Calculated properties

- 4H-SiC(000-1), with one F on each top C atom, etch step F2(g) → F (near the surface, with no covalent bond to it) + F (on its neighbour Si), with the surface's C-Si parted (the first reaction of F2 near the C-Si back bond of (*Si)3CF), 0.98 nm² cell: r2SCAN+rVV10 (remark: this method missed its lab check on barriers; another bond may react more easily; on the hexagonally stacked one of this polytype's two terraces) E(TS) − E(adsorbed state) 0.98 eV, ETS − E_separated reactants 0.87 eV, activation energy of the reverse reaction 1.55 eV, max_(i<j) (Ej − Ei) along the reaction path 0.98 eV
- bare (0001) surface of α-Al2O3, ordered monolayer of the phosphonic acid C6H7O3P (R-PO(OH)2 → RPO3H* + H*, R = phenyl, H* on a surface anion), 3.41 molecules per nm², 2 per cell: r2SCAN+rVV10 on rev-vdW-DF2 geometries (remark: not checked against measurements; protons moved, so the layer isn't quite the equation's product; includes a rearrangement of the surface) energy of reaction per attached molecule starting from the unfunctionalised substrate and the gas (negative if downhill) -4.15 eV
- free-standing (010) slab of polar orthorhombic (Pca21) HfO2 with 6 cation layers, polar axis c, with 2 HCl taken up on each face per 26 Å² cell: r2SCAN+rVV10 (remark: not checked against measurements) average bond length of surface Cl bonded to 1 cation 2.39 angstrom, mean QTAIM charge of surface chlorine bonded to 1 cation -0.64 e, mean bond length of surface oxygen with 4 cation neighbours 2.17 angstrom, mean Bader charge qB of μ_4-O at the surface -1.33 e, mean bond distance from surface OH to its 2 neighbouring cations 2.15 angstrom, average Bader charge of surface OH bonded to 2 cations -0.67 e
- otherwise H-covered Si(001)-2×1, reaction CH3* + H* → CH4(g) (recombinative desorption) at facing atoms of two dimer rows (Ge-CH3 and Ge-H), 2.36 nm² cell: rev-vdW-DF2//r2SCAN+rVV10 (remark: r2SCAN+rVV10 missed its lab check on barriers; a state with two lone dangling bonds may have a lower, spin-polarized form) E_act, measured from the start of the reaction coordinate 2.04 eV, Eb,rev referenced to the adsorbed products 0.85 eV
- gaseous WHF5: PBE0-D3(BJ) central-atom-to-ligand W-H distance 1.683 angstrom, central-atom-to-ligand W-F distance 1.837 angstrom, IAO atomic charge at the W centre 2.24 e, QTAIM charge on the central W 3.22 e
- IrSi(011) surface step from IrF2* + H* to IrF* + HF* (terminating layer Si, crystal axes b < a < c): harmonic transition-state theory on r2SCAN+rVV10//rev-vdW-DF2 (remark: the same calculation in rev-vdW-DF2 missed its lab check on barriers; an earlier saddle may be higher) log10 of the forward reaction rate per site in s⁻¹ at unit coverages and 200 °C 9.5, log10 of the forward reaction rate per site in s⁻¹ at unit coverages and 300 °C 10.0, log10 of the forward reaction rate per site in s⁻¹ at unit coverages and 400 °C 10.4, log10 of the site-normalized backward rate constant in s⁻¹ at unit coverages, 300 °C 9.2
- gas-phase reaction In(OEt)3 + H2S → In(OEt)2(SH) + EtOH: transition-state theory on ωB97M(2)//PBE0-D3(BJ) (remark: not checked against measurements; the reactants first form a complex; the barrier from the reactants' complex may be much higher) lg(k′/s⁻¹) at 200 °C and 100 Pa coreactant partial pressure, pseudo-first-order 6.1, lg(k′/s⁻¹) at 300 °C and 100 Pa coreactant partial pressure, pseudo-first-order 5.3, lg(k′/s⁻¹) at 400 °C and 100 Pa coreactant partial pressure, pseudo-first-order 4.8
- β-Si3N4(0001) with 6.0 OH and 6.0 NH per nm², H2 adsorbed on a full inhibitor layer of (dimethylamino)trimethylsilane (bound by SiMe3(NMe2) + H* → SiC3H9* + C2H7N; 2.0 per nm²), 1.50 nm² cell: transition-state theory on optB88-vdW//r2SCAN+rVV10 (remark: r2SCAN+rVV10 missed its lab check on layers' densities and losses; the slab has a lower form) common logarithm of k_des in s⁻¹ for the molecularly adsorbed species leaving intact at 150 °C 12.1, common logarithm of k_des in s⁻¹ for the molecularly adsorbed species leaving intact at 250 °C 12.0, common logarithm of k_des in s⁻¹ for the molecularly adsorbed species leaving intact at 350 °C 12.0, common logarithm of k_des in s⁻¹ for the molecularly adsorbed species leaving intact at 450 °C 11.9